Simulation summary

Crystal; Symmetry; System; Functional; Remark; Surface formation energy [J m-2]
AlIr3V2; P4/mmm; (110)-oriented surface, t_film = 5.9 Å; rMS-RPBEl; doubtful: it includes the strain energy of another functional's geometry; 2.94